Task: estimate the optB88-vdW//rev-vdW-DF2 result for H transfer from adsorbed Mo(N(CH₃)₂)4 to the surface to form Mo(CH₃NCH₂)(N(CH₃)₂)3* + H* on Mo(110) already covered with 11.4 O atoms/nm² (1.75 nm² cell) (remark: the same calculation in rev-vdW-DF2 missed its lab check on clean surfaces' barriers; includes a transfer of charge that depends on the cell, and is probably overstated; an adsorbed state may be short-lived; it may split as it lands; the layer has a lower arrangement that the search missed).
Answer: transition-state energy relative to the adsorbed reactant 0.69 eV

Task: estimate the RPBE//rev-vdW-DF2 result for the reaction Ru(CH3)(Cp)* → Ru(CH3)* + (Cp)* on Ru(0001) (remark: DFT didn't follow the whole path).
Answer: transition-state energy relative to the adsorbed reactant 0.37 eV

Q: What does RPBE//rev-vdW-DF2 give for breakdown of CH₃C(O)₂CHC(CH₃)O already adsorbed on iridium (211) into CH₃C(CH)O* and CH₃C(O)O*?
A: The transition-state energy relative to the adsorbed reactant is 0.31 eV.

Q: What does optB88-vdW//rev-vdW-DF2 give for breakdown of RhO(CH₂CHCH₂) already adsorbed on rhodium (111) into RhO* and CH₂CHCH₂* (remark: the same calculation in rev-vdW-DF2 missed its lab check)?
A: The transition-state energy relative to the adsorbed reactant is 0.67 eV.

Q: What does r2SCAN+rVV10//rev-vdW-DF2 give for the loss of one H atom from adsorbed CH₃C(CH₂)NC to the Ni/Si-terminated NiSi(111) surface, leaving CH₂C(CH₂)NC* and H* (remark: the same calculation in rev-vdW-DF2 missed its lab check; the surface itself rearranges; the barrier may be far too high, as the path may not begin at the reactant's lowest pose)?
A: The transition-state energy relative to the adsorbed reactant is 1.48 eV.

Task: estimate the r2SCAN+rVV10//rev-vdW-DF2 result for the elementary step SiCl₃CH₂CHCH₂* → SiCl₂CH₂CHCH₂* + Cl* on the Si-terminated (011) surface of IrSi (axes b < a < c) (remark: the same calculation in rev-vdW-DF2 missed its lab check).
Answer: transition-state energy relative to the adsorbed reactant 0.75 eV and transition-state level on the energy profile, with the gas-phase reactant as zero -0.85 eV

Task: estimate the r2SCAN+rVV10//rev-vdW-DF2 result for the reaction MoBr4* → MoBr3* + Br* on Si-terminated tetragonal MoSi2(112) (remark: the same calculation in rev-vdW-DF2 missed its lab check; it probably has a faster way to split).
Answer: transition-state energy relative to the adsorbed reactant 0.04 eV and transition-state level on the energy profile, with the gas-phase reactant as zero -2.98 eV

Q: What does r2SCAN+rVV10//rev-vdW-DF2 give for the cleavage of adsorbed BN(C(CH₃)(NCH₃))(CH₃) into surface-bound N,N'-dimethylacetamidinate and B* on the (111) face of copper (Me-amd: N,N'-dimethylacetamidinate) (remark: the same calculation in rev-vdW-DF2 missed its lab check)?
A: The transition-state energy relative to the adsorbed reactant is 1.98 eV.

Task: estimate the RPBE//rev-vdW-DF2 result for the reaction AlH(CH3)2* → AlH(CH3)* + CH3* on Al/Ni-terminated NiAl(110) precovered with 8.5 CO per nm² (0.94 nm² cell) (remark: the reactant is unbound in this method, so this means little).
Answer: transition-state energy relative to the adsorbed reactant 0.86 eV

Task: estimate the optB88-vdW//rev-vdW-DF2 result for the dissociation of adsorbed CHNH into adsorbed HCN and H on Mo/N-terminated β-Mo₂N(001) (remark: the same calculation in rev-vdW-DF2 missed its lab check).
Answer: transition-state energy relative to the adsorbed reactant 1.13 eV

Q: What does RPBE//rev-vdW-DF2 give for the reaction AlH(Cp)* → AlH* + (Cp)* on Al/Sc-terminated Al3Sc(111)?
A: The transition-state energy relative to the adsorbed reactant is 0.74 eV.

Task: estimate the optB88-vdW//rev-vdW-DF2 result for the reaction EtCpH* → (EtCp)* + H* on Si-terminated CoSi2(111) (EtCpH: 1-ethylcyclopentadiene) (remark: the same calculation in rev-vdW-DF2 missed its lab check).
Answer: transition-state energy relative to the adsorbed reactant 0.74 eV and transition-state level on the energy profile, with the gas-phase reactant as zero -0.34 eV

Q: What does r2SCAN+rVV10//rev-vdW-DF2 give for the reaction SiBr3N(CH3)2* → N(CH3)2* + SiBr3* on Si-terminated TaSi2(10-12) (remark: the same calculation in rev-vdW-DF2 missed its lab check)?
A: The transition-state energy relative to the adsorbed reactant is 1.18 eV and the transition-state level on the energy profile, with the gas-phase reactant as zero is 0.36 eV.

Q: What does rev-vdW-DF2 give for the loss of one H atom from adsorbed Ir(C₂H₅)F₅ to the Al/Ir-terminated IrAl(110) surface, leaving Ir(C₂H₄)F₅* and H* (remark: this method missed its lab check; the path may rise further; only an estimate, as no saddle converged; further bonds break past the saddle)?
A: The transition-state energy relative to the adsorbed reactant is 0.07 eV.

Task: estimate the optB88-vdW//rev-vdW-DF2 result for the reaction HCl* → Cl* + H* on Al-terminated θ-CuAl2(001) precovered with 5.5 Cl per nm² (1.46 nm² cell) (remark: the same calculation in rev-vdW-DF2 missed its lab check on clean surfaces' barriers; an adsorbed state may be short-lived).
Answer: transition-state energy relative to the adsorbed reactant 0.36 eV

Task: estimate the optB88-vdW//rev-vdW-DF2 result for Ti(HBr)(NH)Br* → Ti(NH)Br* + HBr* on N/Ti-terminated TiN(100) (remark: the same calculation in rev-vdW-DF2 missed its lab check; freeing the products takes more than this barrier; a reactant or product has no intact minimum).
Answer: transition-state energy relative to the adsorbed reactant 0.14 eV

Q: What does RPBE//rev-vdW-DF2 give for the loss of one F atom from adsorbed AlH(CH₃)F to the Al/Rh-terminated RhAl(110) surface, leaving AlH(CH₃)* and F* (remark: the saddle has no imaginary mode on a rigid slab)?
A: The transition-state energy relative to the adsorbed reactant is 1.03 eV and the transition-state level on the energy profile, with the gas-phase reactant as zero is -1.01 eV.

Q: What does rev-vdW-DF2 give for the reaction Hf(Cp)* → Hf(cyclo[CCHCHCHCH])* + H* on Si-terminated HfSi(210) (axes b < c < a) (remark: this method missed its lab check)?
A: The transition-state energy relative to the adsorbed reactant is 0.95 eV.